Simulation summary

compound  space group  functional  result
PbAuAsO4  P2/c  r²SCAN  field gradient Vzz (Au) -29.4 ×10²¹ V/m²; field gradient's asymmetry (Au) 0.93; quadrupole coupling size (Au) 389 MHz; highest NQR line (Au) 221 MHz
Rb₅AuH₄  C2/m  r2SCAN+rVV10  field gradient Vzz (Au) -3.74 ×10²¹ V/m²; field gradient's asymmetry (Au) 0.68; quadrupole coupling size (Au) 49.5 MHz; highest NQR line (Au) 26.6 MHz
CsTlHgCl₄  P2₁/m  r2SCAN+rVV10  field gradient Vzz (Hg) -19.0 ×10²¹ V/m²; field gradient's asymmetry (Hg) 0.04; quadrupole coupling size (Hg) 178 MHz; highest NQR line (Hg) 88.9 MHz
WFe₂Pt  I4̄m2  r²SCAN  field gradient Vzz (W) -0.08 ×10²¹ V/m²; field gradient Vzz (Pt) -7.70 ×10²¹ V/m²; field gradient's asymmetry (Pt) 0.00
IrIn3Sn  C2/m  r²SCAN  field gradient Vzz (Ir) -5.59 ×10²¹ V/m²; field gradient's asymmetry (Ir) 0.03; quadrupole coupling size (Ir) 110 MHz; highest NQR line (Ir) 55.1 MHz
RhPd₄Pt₄  I4/mmm  r²SCAN  field gradient Vzz (Pt) 1.35 ×10²¹ V/m²; field gradient's asymmetry (Pt) 0.70
CaHg₄F₁₂  I4/mmm  r²SCAN  field gradient Vzz (Hg) -9.03 ×10²¹ V/m²; field gradient's asymmetry (Hg) 0.21
AuSiF6  P-1  r²SCAN  field gradient Vzz (Au) -25.4 ×10²¹ V/m²; field gradient's asymmetry (Au) 0.23; quadrupole coupling size (Au) 336 MHz; highest NQR line (Au) 170 MHz
Pd₈PtAl₂  C2/m  r²SCAN  field gradient Vzz (Pt) -2.85 ×10²¹ V/m²; field gradient's asymmetry (Pt) 0.37
AuScS2  P2/c  r²SCAN  field gradient Vzz (Au) -42.2 ×10²¹ V/m²; field gradient's asymmetry (Au) 0.05; quadrupole coupling size (Au) 558 MHz; highest NQR line (Au) 279 MHz
AuInZrS₃  Cmcm  r²SCAN  field gradient Vzz (Au) -27.5 ×10²¹ V/m²; field gradient's asymmetry (Au) 0.44; quadrupole coupling size (Au) 363 MHz; highest NQR line (Au) 187 MHz
BiIrI6  C2  r2SCAN+rVV10  field gradient Vzz (Ir) -2.38 ×10²¹ V/m²; field gradient's asymmetry (Ir) 0.96
Zr₃NiPtAuAl₃  P6̄  r²SCAN  field gradient Vzz (Pt) 2.90 ×10²¹ V/m²; field gradient's asymmetry (Pt) 0.00; field gradient Vzz (Au) -7.71 ×10²¹ V/m²; field gradient's asymmetry (Au) 0.00
Ni₄Pt  I4/m  r²SCAN  field gradient Vzz (Pt) 1.60 ×10²¹ V/m²; field gradient's asymmetry (Pt) 0.00
SrAu₃Sc₄O₁₂  Im3̄  r²SCAN  field gradient Vzz (Au) -7.28 ×10²¹ V/m²; field gradient's asymmetry (Au) 0.96; quadrupole coupling size (Au) 96.3 MHz; highest NQR line (Au) 55.0 MHz
HfRhPdAu  Pmmm  r²SCAN  field gradient Vzz (Au) 9.62 ×10²¹ V/m²; field gradient's asymmetry (Au) 0.95
Hg₂AsF₆  C2/m  r2SCAN+rVV10  field gradient Vzz (Hg) -26.3 ×10²¹ V/m²; field gradient's asymmetry (Hg) 0.12; quadrupole coupling size (Hg) 246 MHz; highest NQR line (Hg) 123 MHz
Fe₂RhAu  P4/mmm  r²SCAN  field gradient Vzz (Rh) 0.87 ×10²¹ V/m²; field gradient Vzz (Au) 11.4 ×10²¹ V/m²; field gradient's asymmetry (Au) 0.00
RbNaOs2O8  C2/m  r²SCAN  field gradient Vzz (Os) 26.8 ×10²¹ V/m²; field gradient's asymmetry (Os) 0.11; quadrupole coupling size (Os) 557 MHz; highest NQR line (Os) 279 MHz
Mg₄PtGa₃  Pmm2  r²SCAN  field gradient Vzz (Pt) 11.0 ×10²¹ V/m²; field gradient's asymmetry (Pt) 0.23
ZrTiAu₂Ge₄  P4mm  r²SCAN  field gradient Vzz (Au) 7.79 ×10²¹ V/m²; field gradient's asymmetry (Au) 0.26; quadrupole coupling size (Au) 103 MHz; highest NQR line (Au) 52.1 MHz
La₄Ir₂Br  R3̄m  r2SCAN+rVV10  field gradient Vzz (Ir) -10.8 ×10²¹ V/m²; field gradient's asymmetry (Ir) 0.00; quadrupole coupling size (Ir) 212 MHz; highest NQR line (Ir) 106 MHz
PtInAl  Pnma  r²SCAN  field gradient Vzz (Pt) -17.6 ×10²¹ V/m²; field gradient's asymmetry (Pt) 0.65
KTlIrF₆  P3̄1c  r²SCAN  field gradient Vzz (Ir) -45.2 ×10²¹ V/m²; field gradient's asymmetry (Ir) 0.07; quadrupole coupling size (Ir) 892 MHz; highest NQR line (Ir) 446 MHz
IrIBr₆  C2/m  r2SCAN+rVV10  field gradient Vzz (Ir) -10.4 ×10²¹ V/m²; field gradient's asymmetry (Ir) 0.97; quadrupole coupling size (Ir) 205 MHz; highest NQR line (Ir) 118 MHz
La2IrPt  P21/m  r²SCAN  field gradient Vzz (Ir) 13.5 ×10²¹ V/m²; field gradient's asymmetry (Ir) 0.89; quadrupole coupling size (Ir) 267 MHz; highest NQR line (Ir) 150 MHz; field gradient Vzz (Pt) 16.4 ×10²¹ V/m²; field gradient's asymmetry (Pt) 0.11
CaAgHgBr5  C2/c  r2SCAN+rVV10  field gradient Vzz (Hg) -30.4 ×10²¹ V/m²; field gradient's asymmetry (Hg) 0.31; quadrupole coupling size (Hg) 284 MHz; highest NQR line (Hg) 144 MHz
MgCu2Au  Pmmn  r²SCAN  field gradient Vzz (Au) 6.81 ×10²¹ V/m²; field gradient's asymmetry (Au) 0.65; quadrupole coupling size (Au) 90.0 MHz; highest NQR line (Au) 48.0 MHz
Y₃Mg₃PtZn₂  P6̄2m  r²SCAN  field gradient Vzz (Pt) 3.78 ×10²¹ V/m²; field gradient's asymmetry (Pt) 0.00
CaLaPdAu  Amm2  r²SCAN  field gradient Vzz (Au) -9.72 ×10²¹ V/m²; field gradient's asymmetry (Au) 0.03; quadrupole coupling size (Au) 129 MHz; highest NQR line (Au) 64.3 MHz
Ni₃IrZn₄  Pmmm  r²SCAN  field gradient Vzz (Ir) -0.95 ×10²¹ V/m²; field gradient's asymmetry (Ir) 0.66; quadrupole coupling size (Ir) 18.8 MHz; highest NQR line (Ir) 10.0 MHz
Ba3Au2Zn3  Cmcm  r²SCAN  field gradient Vzz (Au) 26.9 ×10²¹ V/m²; field gradient's asymmetry (Au) 0.03; quadrupole coupling size (Au) 356 MHz; highest NQR line (Au) 178 MHz